Computed values

When the gas-phase reaction La(OMe)3 → LaH(OMe)2 + HCHO is calculated with ωB97M-V//PBE0-D3(BJ) (remark: not checked against measurements), the reaction enthalpy at 298 K is 266.0 kJ/mol, the Gibbs energy of reaction at 298 K and 1 bar is 221 kJ/mol, the Gibbs energy of reaction at 500 K and 1 bar is 187 kJ/mol and the Gibbs energy of reaction at 700 K and 1 bar is 153 kJ/mol.

When the vapor-phase ligand metathesis of Ir(CH₂CHCH₂)(CO)₃ with BH₃ giving IrH(CO)₃ and BH₂CH₂CHCH₂ is calculated with CCSD(T)//ωB97X-D3(BJ) (remark: not checked against measurements), the reaction enthalpy at 298 K is 8.6 kJ/mol.

When the gas-phase insertion pathway from Pt(CH₃)₂(CO)₂ + SiH₂ to Pt(SiH₂CH₃)(CH₃)(CO)₂ is calculated with CCSD(T)//ωB97X-D3(BJ) (remark: the same calculation in ωB97M-V missed its lab check on transition metals' reaction enthalpies), the reaction enthalpy at 298 K is -303.4 kJ/mol.

When the gas-phase reaction CHCCHCCHCHO → CHCCHCCH + HCO is calculated with CCSD(T)//PBE0-D3(BJ) (remark: not checked against measurements), the reaction enthalpy at 298 K is 292.6 kJ/mol.

We ran r2SCAN-D4//PBE0-D3(BJ) on the gas-phase reaction SbH2(NEtMe) → SbH2(NHMe) + C2H4 (remark: not checked against measurements) and found that its reaction enthalpy at 298 K is 81.1 kJ/mol.

When the gas-phase reaction Bi(NEtMe)3 + H2O → Bi(NEtMe)2(OH) + HNEtMe is calculated with ωB97M-V//PBE0-D3(BJ) (remark: not checked against measurements), the reaction enthalpy at 298 K is -25.9 kJ/mol, the Gibbs energy of reaction at 298 K and 1 bar is -39 kJ/mol, the Gibbs energy of reaction at 500 K and 1 bar is -48 kJ/mol and the Gibbs energy of reaction at 700 K and 1 bar is -58 kJ/mol.

When the gas-phase reaction B(NEtMe)3 → BH(NEtMe)2 + MeN=CHMe is calculated with ωB97M(2)//PBE0-D3(BJ) (remark: not checked against measurements), the reaction enthalpy at 298 K is 137.9 kJ/mol.

When SiH₂I₂ + SiH₄ → SiH₃SiH₂I + HI (silylation, gas phase) is calculated with PBE0-D3(BJ)//ωB97X-D3(BJ) (remark: not checked against measurements), the reaction enthalpy at 298 K is 67.5 kJ/mol.

When the MoO₂(N(CH₃)₂)Cl + SiH₃Cl channel of the bimolecular gas-phase MoO₂Cl₂ + SiH₃N(CH₃)₂ reaction is calculated with CCSD(T)//ωB97X-D3(BJ) (remark: not checked against measurements), the reaction enthalpy at 298 K is -33.2 kJ/mol.

When the gas-phase reaction Ir(MeCp)(cod) → Ir(cod) + MeCp (cod: 1,5-cyclooctadiene) is calculated with rev-vdW-DF2//PBE0-D3(BJ) (remark: not checked against measurements), the reaction enthalpy at 298 K is 434.7 kJ/mol.

When the gas-phase reaction CH3CN → CH2CN + H is calculated with rev-vdW-DF2//PBE0-D3(BJ), the reaction enthalpy at 298 K is 391.1 kJ/mol.

When the gas-phase reaction Al(N(CH3)2)2F → Al(N(CH3)2)F + N(CH3)2 is calculated with PBE0-D3(BJ) (remark: not checked against measurements), the reaction enthalpy at 298 K is 359.7 kJ/mol and the reaction entropy at 298 K and 1 bar is 192 J/(mol K).

We ran CCSD(T)//ωB97X-D3(BJ) on SiH₃N(CH₃)₂ + Si₂H₆ → CH₃N(CH₃)SiH₂SiH₃ + SiH₄ (silylation, gas phase) (remark: not checked against measurements) and found that its reaction enthalpy at 298 K is 3.3 kJ/mol.

We ran rev-vdW-DF2//PBE0-D3(BJ) on the gas-phase reaction Al(CH3CH(CH2)CH3)2(N(CH3)2) → Al(CH3CH(CH2)CH2)(CH3CH(CH2)CH3) + HN(CH3)2 (remark: not checked against measurements) and found that its reaction enthalpy at 298 K is 183.9 kJ/mol.

When the gas-phase reaction Al(Me-amd)(C2H5)2 → Al(C2H5)2 + Me-amd (Me-amd: N,N'-dimethylacetamidinate) is calculated with r2SCAN-D4//PBE0-D3(BJ) (remark: not checked against measurements), the reaction enthalpy at 298 K is 476.5 kJ/mol.

We ran r2SCAN-D4//PBE0-D3(BJ) on the gas-phase reaction Al(acac)Cl2 → Al(CH3)Cl2 + CH3C(O)CHCO (acac: acetylacetonate) (remark: not checked against measurements) and found that its reaction enthalpy at 298 K is 360.8 kJ/mol.

We ran PBE0-D3(BJ)//ωB97X-D3(BJ) on the abstraction SiH₂I₂(g) + CH₃(g) → SiH₂I(g) + CH₃I(g) and found that its reaction enthalpy at 298 K is 62.8 kJ/mol.

When the gas-phase addition reaction of CrO₂Cl₂ with H₂O giving CrO(OH)₂Cl₂ is calculated with ωB97M-V//ωB97X-D3(BJ) (remark: not checked against measurements), the reaction enthalpy at 298 K is 90.5 kJ/mol, the Gibbs energy of reaction at 100 °C and 1 bar is 146.7 kJ/mol, the Gibbs energy of reaction at 200 °C and 1 bar is 161.8 kJ/mol, the Gibbs energy of reaction at 300 °C and 1 bar is 176.7 kJ/mol and the Gibbs energy of reaction at 400 °C and 1 bar is 191.4 kJ/mol.

We ran PBE0-D3(BJ) on the gas-phase reaction Ir(Me-amd)(CO)2 + H2 → IrH(CO)2 + HMe-amd (Me-amd: N,N'-dimethylacetamidinato) (remark: not checked against measurements) and found that its reaction enthalpy at 298 K is 167.6 kJ/mol and its reaction entropy at 298 K and 1 bar is 69 J/(mol K).

When the gas-phase reaction AlMe2(O2CH) → AlHMe2 + CO2 is calculated with CCSD(T)//PBE0-D3(BJ) (remark: not checked against measurements), the reaction enthalpy at 298 K is 188.2 kJ/mol.

When the gas-phase reaction Pb(NEt2)4 → PbH(NEt2)3 + EtN=CHMe is calculated with PBE0-D3(BJ) (remark: not checked against measurements), the reaction enthalpy at 298 K is 59.7 kJ/mol and the reaction entropy at 298 K and 1 bar is 209 J/(mol K).

When the gas-phase reaction WBr6 + H2O → WBr5(OH) + HBr is calculated with CCSD(T)//PBE0-D3(BJ) (remark: not checked against measurements), the reaction enthalpy at 298 K is -8.0 kJ/mol.

We ran CCSD(T)//ωB97X-D3(BJ) on the vapor-phase ligand metathesis of Al(CH₃)₃ with Si₂H₆ giving AlH(CH₃)₂ and CH₃SiH₂SiH₃ (remark: not checked against measurements) and found that its reaction enthalpy at 298 K is 5.4 kJ/mol.

We ran RPBE//PBE0-D3(BJ) on the gas-phase reaction Al(N(CH3)2)2(CH3O) → Al(N(CH3)2)(CH3N)(CH3O) + CH3 (remark: not checked against measurements) and found that its reaction enthalpy at 298 K is 309.5 kJ/mol.

We ran PW6B95-D3(BJ)//ωB97X-D3(BJ) on the vapor-phase ligand metathesis of Zn(C₂H₅)₂ with Si₂H₆ giving ZnH(C₂H₅) and CH₃CH₂SiH₂SiH₃ (remark: not checked against measurements) and found that its reaction enthalpy at 298 K is -20.9 kJ/mol.

When the gas-phase reaction Y(NiPr2)3 → YH(NiPr2)2 + iPrN=CMe2 is calculated with ωB97M-V//PBE0-D3(BJ) (remark: not checked against measurements), the reaction enthalpy at 298 K is 178.8 kJ/mol, the Gibbs energy of reaction at 298 K and 1 bar is 112 kJ/mol, the Gibbs energy of reaction at 500 K and 1 bar is 65 kJ/mol and the Gibbs energy of reaction at 700 K and 1 bar is 18 kJ/mol.

When the gas-phase reaction In(OtBu)3 + H2O → In(OH)(OtBu)2 + tBuOH is calculated with ωB97M(2)//PBE0-D3(BJ) (remark: not checked against measurements), the reaction enthalpy at 298 K is 10.1 kJ/mol.

We ran CCSD(T)//ωB97X-D3(BJ) on the gas-phase reaction NH3 + cyclo[OSiH2OSiH2] → NH2SiH2OSiH2OH (second reactant: a molecular model of a siloxane ring of two Si; surface modeled: silica) (remark: not checked against measurements) and found that its reaction enthalpy at 298 K is -83.2 kJ/mol.

We ran RPBE//PBE0-D3(BJ) on the gas-phase reaction Hf(N(CH3)2)3Cp → Hf(N(CH3)2)2Cp + N(CH3)2 (remark: not checked against measurements) and found that its reaction enthalpy at 298 K is 296.8 kJ/mol.

When the gas-phase reaction Ni(CH2CHCH2)Cp → NiHCp + CH2CCH2 is calculated with optB88-vdW//PBE0-D3(BJ) (remark: not checked against measurements), the reaction enthalpy at 298 K is 298.8 kJ/mol.

When the gas-phase reaction Ti(N(CH3)2)3Cp → Ti(N(CH3)2)3 + Cp is calculated with rev-vdW-DF2//PBE0-D3(BJ) (remark: not checked against measurements), the reaction enthalpy at 298 K is 341.8 kJ/mol.

We ran PBE0-D3(BJ)//ωB97X-D3(BJ) on the gas-phase oxidative addition CoCp(CO) + NH3 → CoH(NH2)Cp(CO) (remark: the same calculation in ωB97M-V missed its lab check on transition metals' reaction enthalpies) and found that its reaction enthalpy at 298 K is 76.3 kJ/mol.